Relaxed structures from a DFT study of Ga on In's site next to Ga on In's site in In2O3 (Ia-3)

They can include metastable forms and reference structures, such as a clean host or a free molecule. Learned potentials proposed many of the starting structures, and made any amorphous part.

A periodic cell (Ga2In62O96), relaxed in r2SCAN:
160
Lattice="-10.1569 0 10.1569 -10.1569 0 -10.1569 0 -10.1569 -10.1569" pbc="T T T"
In -10.575 -10.095 -17.836
O -9.001 -9.047 -16.826
O -11.845 -8.903 -16.457
In -10.2 -7.645 -15.627
In -7.628 -9.812 -15.235
O -13.66 -8.963 -14.107
O -9.049 -8.586 -14.057
O -11.269 -6.658 -14.068
O -6.261 -9.046 -13.647
In -9.812 -10.155 -12.701
In -12.698 -7.612 -12.701
In -7.613 -7.621 -12.694
In -10.503 -5.076 -12.708
In -4.702 -10.14 -12.646
O -11.352 -9.034 -11.73
O -8.955 -6.195 -11.73
O -11.27 -3.498 -11.353
O -8.583 -8.96 -11.272
O -14.117 -8.583 -11.35
O -3.869 -8.619 -11.256
O -6.164 -6.669 -11.34
O -11.728 -6.264 -11.285
In -10.154 -7.614 -10.505
In -12.697 -9.809 -10.156
In -7.602 -5.427 -10.153
In -12.695 -4.72 -10.159
Ga -2.558 -9.771 -10.127
In -15.238 -7.616 -9.809
In -5.018 -7.622 -9.776
In -10.18 -2.494 -9.817
O -11.803 -1.063 -9.12
O -16.809 -8.963 -9.036
O -6.618 -8.956 -9.041
O -11.273 -8.581 -8.961
O -1.283 -8.504 -8.963
O -9.032 -6.645 -8.961
O -13.659 -6.266 -9.041
O -8.593 -3.876 -9.048
O -14.118 -3.501 -8.961
O -3.411 -6.339 -8.949
O -14.043 -9.04 -8.579
O -3.784 -9.045 -8.575
O -16.432 -6.198 -8.583
O -6.245 -6.202 -8.584
O -11.356 -3.902 -8.588
O -8.999 -1.099 -8.592
Ga -2.546 -7.639 -7.651
In -5.391 -10.14 -7.627
In -17.783 -7.619 -7.614
In -12.697 -7.614 -7.616
In -7.611 -7.618 -7.619
In -14.889 -5.074 -7.614
In -9.817 -5.063 -7.626
In -4.7 -5.124 -7.592
In -12.713 -2.492 -7.644
In -7.626 -2.539 -7.622
O -1.251 -6.29 -6.763
O -11.354 -6.183 -6.655
O -8.963 -9.038 -6.647
O -16.439 -3.969 -6.646
O -6.265 -3.973 -6.649
O -14.052 -1.121 -6.643
O -16.367 -8.589 -6.265
O -6.198 -8.589 -6.277
O -3.875 -6.77 -6.339
O -14.122 -6.654 -6.268
O -9.045 -3.502 -6.279
O -11.279 -1.53 -6.307
O -11.735 -8.958 -6.192
O -18.773 -6.281 -6.194
O -8.589 -6.271 -6.201
O -13.66 -3.877 -6.203
O -3.505 -3.911 -6.188
O -6.656 -1.199 -6.195
In -10.156 -7.615 -5.423
In -15.24 -2.543 -5.42
In -5.077 -2.547 -5.413
In -7.622 -9.82 -5.073
In -2.512 -5.465 -5.123
In -12.702 -5.424 -5.072
In -17.784 -4.744 -5.08
In -7.616 -4.734 -5.08
In -12.706 -0.32 -5.104
In -5.06 -7.627 -4.756
In -10.165 -2.524 -4.752
In -15.232 -7.625 -4.721
O -16.806 -6.28 -3.961
O -6.639 -6.28 -3.972
O -11.724 -3.879 -3.968
O -1.575 -3.89 -3.967
O -8.586 -1.198 -3.96
O -13.653 -8.962 -3.931
O -9.059 -8.594 -3.867
O -11.277 -6.662 -3.874
O -16.35 -3.518 -3.879
O -6.194 -3.507 -3.879
O -14.117 -1.569 -3.883
O -3.962 -1.566 -3.855
O -6.275 -9.04 -3.51
O -14.032 -6.213 -3.491
O -3.878 -6.189 -3.538
O -19.114 -3.965 -3.508
O -8.96 -3.957 -3.515
O -11.358 -1.104 -3.529
In -12.679 -7.643 -2.505
In -7.623 -7.617 -2.539
In -15.573 -5.088 -2.533
In -10.496 -5.076 -2.542
In -5.413 -5.073 -2.543
In -17.771 -2.541 -2.541
In -12.695 -2.54 -2.54
In -7.613 -2.539 -2.534
In -2.527 -2.504 -2.513
In -14.892 -0.003 -2.537
O -8.968 -6.202 -1.565
O -14.029 -3.975 -1.558
O -3.877 -3.926 -1.571
O -16.43 -1.119 -1.564
O -6.258 -1.112 -1.563
O -11.411 -9.129 -1.441
O -6.19 -6.647 -1.201
O -11.273 -3.511 -1.194
O -19.191 -1.572 -1.199
O -9.035 -1.565 -1.196
O -8.609 -8.954 -1.103
O -11.723 -6.275 -1.125
O -16.8 -3.889 -1.116
O -6.637 -3.877 -1.112
O -13.664 -1.2 -1.112
O -3.452 -1.099 -1.03
In -10.198 -7.629 -0.314
In -15.231 -2.551 -0.337
In -5.058 -2.506 -0.337
In -7.619 -5.423 -0.005
In -12.687 -4.761 0.023
In -17.78 -0.344 0.001
In -7.61 -0.34 0.006
In -10.156 -2.538 0.344
O -8.592 -3.89 1.118
O -11.734 -1.195 1.121
O -9.041 -6.666 1.193
O -14.121 -3.543 1.203
O -16.358 -1.574 1.199
O -6.193 -1.564 1.206
O -11.353 -3.953 1.575
O -8.962 -1.114 1.571
In -9.835 -5.103 2.529
In -12.702 -2.547 2.541
In -7.622 -2.541 2.543
In -15.586 -0.004 2.544
In -10.506 0 2.542
O -14.046 -1.13 3.519
O -9.055 -3.521 3.877
O -11.282 -1.571 3.885
O -6.648 -1.195 3.961
In -12.701 -0.345 5.085
In -10.161 -2.544 5.424
O -8.595 -1.198 6.202
O -11.353 -1.108 6.648
In -9.836 0 7.649
